Calculated properties

crystal & space group & case & functional & remark & result \\
\hline
Ta5W3 & R32 & +2% axial strain in the [0001] direction & r2SCAN+rVV10 & - & DOS within ~0.2 eV of EF 1.013 states/eV per atom \\
rock-salt zirconium mononitride & - & sheared by +2.25% between the [001] and [110] axes & MN15-L & - & DOS within ~0.2 eV of EF 0.315 states/eV per atom; average Fermi velocity 10.63 10⁵ m/s \\
NiRu3 & Cmmm & lattice parameters set to Fe3Ni values & rMS-RPBEl & - & DOS within ~0.2 eV of EF 1.426 states/eV per atom; average Fermi velocity 3.001 10⁵ m/s \\
NbRuSi & P-62m & lattice parameters set to HfRuSi values & mBEEF & - & DOS within ~0.2 eV of EF 0.876 states/eV per atom \\
Sc3Ir2Ag3 & P-62m & - & PBEsol & - & DOS within ~0.2 eV of EF 0.469 states/eV per atom; G_Hill 46.67 GPa; Hill Young's modulus EH 123.9 GPa; single-crystal elastic constant C11 192.4 GPa; single-crystal elastic constant C12 96.27 GPa; single-crystal elastic constant C13 90.47 GPa \\
In3B2AsSb4 & Imm2 & - & PBEsol & - & DOS within ~0.2 eV of EF 0.159 states/eV per atom \\
Ir7Sb & Fm-3m & - & LDA (VWN) & - & DOS within ~0.2 eV of EF 0.785 states/eV per atom \\
AlGa2P3 & F222 & - & r2SCAN-L & - & DOS within ~0.2 eV of EF 0.323 states/eV per atom \\
Pd6Cu2B & Fm-3m & +1% biaxial strain in the (001) plane & r2SCAN & - & DOS within ~0.2 eV of EF 0.488 states/eV per atom; ⟨σ∥⟩ (tension positive) 1.247 GPa \\
AgZnIn2 & R-3m & +2.4% biaxial strain in the (0001) plane & PBEsol & - & DOS within ~0.2 eV of EF 0.331 states/eV per atom; E(ε) − E(0) 5.436 meV atom⁻¹; ⟨σ∥⟩ (tension positive) 1.607 GPa \\
Au2Ba2Zn & C2/m & -0.8% (001) biaxial strain & r2SCAN & - & DOS within ~0.2 eV of EF 0.642 states/eV per atom; E(ε) − E(0) 0.435 meV atom⁻¹; ⟨σ∥⟩ (tension positive) -0.295 GPa \\
Al3Mg2Rh & R-3m & P = 20 GPa & MVS & - & DOS within ~0.2 eV of EF 0.267 states/eV per atom \\
As6MoNb3 & Cm & P = 12 GPa & r2SCAN & - & DOS within ~0.2 eV of EF 0.301 states/eV per atom \\
Bi2NbSi2Zr & P4mm & -2.4% axial strain in the [001] direction & HSE06 & doubtful & DOS within ~0.2 eV of EF 0.245 states/eV per atom \\
NV3 & P-6m2 & - & HLE17 & - & DOS within ~0.2 eV of EF 1.148 states/eV per atom; average Fermi velocity 2.201 10⁵ m/s \\
SrAgSb & P-6m2 & - & PBEsol+D3(BJ) & - & DOS within ~0.2 eV of EF 0.160 states/eV per atom \\
Ti5Al2C3 & R-3m & - & MS-PBEl & - & DOS within ~0.2 eV of EF 0.321 states/eV per atom \\
CuGa3 & Cmmm & - & AM05 & - & DOS within ~0.2 eV of EF 0.368 states/eV per atom; average Fermi velocity 11.37 10⁵ m/s \\
AlHf5Hg4 & P4/mmm & lattice parameters set to Hf5Zn4Al values & PBEsol & - & DOS within ~0.2 eV of EF 0.587 states/eV per atom \\
AuCu2Hf2In2Ni & P-4m2 & - & r2SCAN & - & DOS within ~0.2 eV of EF 0.213 states/eV per atom; G_Hill 50.80 GPa; Hill Young's modulus EH 136.4 GPa; single-crystal elastic constant C11 230.9 GPa; single-crystal elastic constant C12 73.10 GPa; single-crystal elastic constant C13 130.3 GPa \\
Ag4Pt & R-3m & - & AM05 & - & DOS within ~0.2 eV of EF 0.307 states/eV per atom \\
SrCuSb & P4/nmm & on the lattice of SrCuBi & r2SCAN & - & DOS within ~0.2 eV of EF 0.108 states/eV per atom \\
NbPt2 & Fd-3m & - & r2SCAN & - & DOS within ~0.2 eV of EF 1.147 states/eV per atom; G_Hill 121.2 GPa; Hill Young's modulus EH 314.9 GPa; single-crystal elastic constant C12 203.7 GPa; single-crystal elastic constant C44 153.7 GPa; polycrystalline transverse sound velocity 2.737 km s⁻¹ \\
Mo2NbW & Fm-3m & - & PBEsol & - & DOS within ~0.2 eV of EF 0.491 states/eV per atom; average Fermi velocity 6.966 10⁵ m/s \\